DFT results

| compound | space group | case | method | remark | result |
|---|---|---|---|---|---|
| S in place of one Ti atom 1.3 Å below the Al-terminated γ-TiAl(110) surface | - | indices of the four-atom cell | rev-vdW-DF2 | this method missed its lab check on pure metals | incorporation energy of S in place of Ti (vs. gaseous H₂S less H₂ for S, crystalline Ti for the removed atom) -0.44 eV; impurity segregation energy, E(this site) − E(same site type 4.2 Å deep) -0.42 eV |
| amorphous 3:1:1 indium-gallium-zinc oxide | - | O atom (neighbours Zn at 1.96 Å (which has 4 O), Zn at 2.03 Å (4 O), In at 2.22 Å (4 O), In at 2.23 Å (5 O); 2.38 Å from the defect) at interstitial H (charge -1; as H on metal; nearest metals In at 1.9 Å, In at 2.0 Å, In at 2.7 Å, Zn at 2.9 Å and In at 3.2 Å) | LAK ΔSCF on r2SCAN geometries | not checked against measurements; a learned potential made the glass; usually not the lowest form at this charge; includes a lasting rearrangement of the glass; without the cell's charged background, about 0.2 eV higher per unit of positive charge | E_B(O 1s) − ⟨E_B(O 1s, defect-free film)⟩ -0.31 eV |
| B4C | Cm | interstitial Mo | HSE | a lower state may be missing; less sure for a partly filled d or f shell; a charge may not be stable; the host's gap may be too narrow; this method missed its lab check | transition level ε(2+/1+) measured from the VBM 1.24 eV; transition level ε(2+/1+) measured down from the CBM 2.56 eV; transition level ε(1+/0) measured from the VBM 1.43 eV; transition level ε(1+/0) measured down from the CBM 2.36 eV |
| w-AlN:Sc with Sc at 33.3% of cation sites | - | (0001) film, -1% biaxial strain, one Al₃₂Sc₁₆N₄₈ SQS, lowest-barrier unconstrained switching path found, 48 f.u. | LDA | not checked against measurements | polarization switching barrier 67.3 meV per formula unit |